Calculated properties

Crystal	Symmetry	System	Theory	Remark	Formation energy [eV per atom]	experiment
PdSnF6	P-31c	-	r²SCAN+SOC	doubtful: it includes the strain energy of another functional's geometry	-2.08	-
Ge2Sb3O10	C2/m, monoclinic	-	OFR2	doubtful: it includes the strain energy of another functional's geometry	-1.34	-
Mg2STe	I-42d, tetragonal	-	PET-OMat-S (machine-learned potential)	-	-1.13	-
InGa3Se3S	Pm, monoclinic	atomically thin sheet, 1 layer	r²SCAN+D4+SOC	doubtful: it includes the strain energy of another functional's geometry	-0.64	-
CrMoCN	P3m1	-	DFT-LDA	doubtful: it includes the strain energy of another functional's geometry	-0.48	-
Hf5Si4	P6_3/mcm, hexagonal	-	r2SCAN meta-GGA	-	-0.76	-
SrAgBi	F-43m, cubic	-	r2SCAN meta-GGA	-	-0.65	-
WPt4Cu3	I4/mmm, tetragonal	-	r²SCAN+SOC	doubtful: it includes the strain energy of another functional's geometry	-0.18	-
Li3Lu3SeS5	Cm, monoclinic	-	PET-MAD-S 1.6 (machine-learned potential)	-	-2.09	-
RbAlS2	C2/c	-	DFT (PBEsol)	-	-1.31	-
InAl3P2Sb2	Cm, monoclinic	-	r2SCAN meta-GGA	-	-0.38	-
Rh2Ni3	R-3m, rhombohedral	-	DFT (PBEsol)	-	0.08	-
Ga2SiGeO6	P31m, trigonal	-	MACE-MPA-0 (machine-learned potential)	-	-1.98	-
Zr4SnSe10	C2/m	sheet, 1 layer	MACE-MPA-0 (machine-learned potential)	doubtful: it includes the strain energy of another functional's geometry	-1.12	-
LaY5P6	C2/m, monoclinic	-	r2SCAN meta-GGA	-	-1.86	-
WMo2ReS8	Cm	-	r²SCAN+D3(BJ)	-	-0.87	-
Ti4Nb4Ir	I4/mmm, tetragonal	-	SevenNet-l3i5 (machine-learned potential)	-	-0.22	-
Pt2PdNi6	P4_2/mnm, tetragonal	-	optPBE-vdW	doubtful: it includes the strain energy of another functional's geometry	-0.02	-
RbYIn2I6	R3, rhombohedral	-	PET-MAD-S 1.6 (machine-learned potential)	-	-1.34	-
ZnTeO3	Pnma, orthorhombic	-	HSE06 hybrid DFT	-	-1.13	ZnTeO3 (amorphous): formation enthalpy -689.6 kJ/mol
Cd2Hg2SeTe2S	Cm, monoclinic	-	r2SCAN meta-GGA	-	-0.41	-
Ba2N2Cl	C2/c, monoclinic	-	HSE06 hybrid DFT	doubtful: it includes the strain energy of another functional's geometry	-1.26	-
SrBiO3	R-3, rhombohedral	-	rVV10	doubtful: it includes the strain energy of another functional's geometry	-2.00	-
NaScAsPO7	P1, triclinic	-	HSE06 hybrid DFT	-	-2.43	-